Computed values

α-cristobalite SiO2(101) surface with 4.9 single silanol groups per nm², C atom (in C7H9O3Ru; bonded to 3 C and Ru) of the adsorbed product of the step O-Ru(EtCp)* + O3 → O-Ru(EtCpO3)* (earlier: Ru(EtCp)(dmpd) binds at O-H and loses dmpd as Hdmpd; dmpd = 2,4-dimethylpentadienyl), surface concentration Γ = 0.61 nm⁻² by PBEsol ΔSCF on r2SCAN+rVV10 geometries (remark: its lab check passed, but had no case like this; the product may have lower forms) → core-level C 1s binding energy (from the vacuum level of the adsorbate-free surface, calibrated to one measured line) 290.29 eV
clean Cu(111), C atom (in C6H14N; bonded to 3 H and C; one of 4 alike) of the adsorbed product of the step SiH3(NiPr2) → SiH3* + NiPr2*, surface concentration Γ = 1.14 nm⁻² by RPBE ΔSCF on r2SCAN+rVV10 geometries (remark: its lab check passed, but had no case like this; the product may have lower forms) → core-level C 1s binding energy (from the Fermi level, calibrated to one measured line) 284.31 eV
clean Mo(110), C atom (in C8H20N2Si; bonded to 3 H and C; 4.0 Å above the adsorbate-free surface's top heavy atom; one of 2 alike) of reacted SiH2(NEt2)2 (split into C8H21N2Si (on Mo) and H (on Mo)), surface concentration Γ = 0.65 nm⁻² by r2SCAN ΔSCF on r2SCAN+rVV10 geometries (remark: its lab check passed, but had no case like this; other products may be lower) → core-level C 1s binding energy (from the Fermi level, calibrated to one measured line) 284.64 eV
beta-Si3N4 (0001) (clean surface), C atom (bonded to 3 H and C; 4.3 Å above the adsorbate-free surface's top heavy atom; one of 2 alike) of intact adsorbed SiH3(NiPr2), surface concentration Γ = 0.67 nm⁻² by PBEsol ΔSCF on r2SCAN+rVV10 geometries (remark: its lab check passed, but had no case like this; the surface is metastable, as it has a lower form; at best metastable, as a reacted form is lower) → core-level C 1s binding energy (from the vacuum level of the adsorbate-free surface, calibrated to one measured line) 291.19 eV
HfO2(-111) (monoclinic, hydroxylated, 2.3 terminal OH + 2.3 bridging OH + 2.3 H2O per nm²), C atom (in C6H18N3Zr; bonded to 3 H and N; one of 6 alike) of the adsorbed product of the step O-H* + Zr(NMe2)4 → O-Zr(NMe2)3* + HNMe2, surface concentration Γ = 0.76 nm⁻² by PBEsol ΔSCF on r2SCAN+rVV10 geometries (remark: its lab check passed, but had no case like this; the product may have lower forms) → core-level C 1s binding energy (from the vacuum level of the adsorbate-free surface, calibrated to one measured line) 290.43 eV
clean Ru(0001), C atom (bonded to 3 H and C; one of 6 alike) of intact adsorbed 2,2,6,6-tetramethyl-3,5-heptanedione (enol), surface concentration Γ = 0.63 nm⁻² by RPBE ΔSCF on r2SCAN+rVV10 geometries (remark: its lab check passed, but had no case like this) → core-level C 1s binding energy (from the Fermi level, calibrated to one measured line) 284.00 eV
amorphous Al2O3 with 7.2 F per nm², C atom (bonded to 3 H and C; one of 2 alike) of intact adsorbed AlMe2(OiPr), coverage 0.90 per nm² by HSE06 ΔSCF on r2SCAN+rVV10 geometries (remark: its lab check passed, but had no case like this; one small patch, and a learned potential made the glass; the surface is metastable, as it has a lower form; a bond of the surface opens) → core-level C 1s binding energy (from the vacuum level of the adsorbate-free surface, calibrated to one measured line) 290.66 eV
clean (101) face of TiO2 in the anatase structure, C atom (in C4F6; bonded to 2 F and 2 C; one of 2 alike) of reacted hexafluorobutadiene (rearranged), surface concentration Γ = 0.86 nm⁻² by HSE06 ΔSCF on r2SCAN+rVV10 geometries (remark: its lab check passed, but had no case like this; other products may be lower) → core-level C 1s binding energy (from the vacuum level of the adsorbate-free surface, calibrated to one measured line) 296.67 eV
bare Ge(100) slab with p(2×2) dimer buckling, C atom (in C2H6N; bonded to 3 H and N; one of 2 alike) of the adsorbed product of the step Sn(NMe2)4 → Sn(NMe2)3* + NMe2*, surface concentration Γ = 0.78 nm⁻² by HSE06 ΔSCF on r2SCAN+rVV10 geometries (remark: its lab check passed, but had no case like this; the product may have lower forms) → core-level C 1s binding energy (from the vacuum level of the adsorbate-free surface, calibrated to one measured line) 290.07 eV
bare Si(100) slab with p(2×2) dimer buckling, C atom (bonded to 3 H and N; one of 4 alike) of intact adsorbed Zr(NEtMe)4, surface concentration Γ = 0.42 nm⁻² by PBEsol ΔSCF on r2SCAN+rVV10 geometries (remark: its lab check passed, but had no case like this; partly dissociated, with a bond stretched by over 18%) → core-level C 1s binding energy (from the vacuum level of the adsorbate-free surface, calibrated to one measured line) 290.83 eV
clean Ir(111), C atom (bonded to H, 2 C and Co; C-C 1.50 to 1.51 Å, C-Co 2.02 Å) of intact adsorbed CoCp2, surface concentration Γ = 0.98 nm⁻² by r2SCAN ΔSCF on r2SCAN+rVV10 geometries (remark: its lab check passed, but had no case like this; partly dissociated, with a bond stretched by over 18%; may be in another magnetic state) → core-level C 1s binding energy (from the Fermi level, calibrated to one measured line) 283.31 eV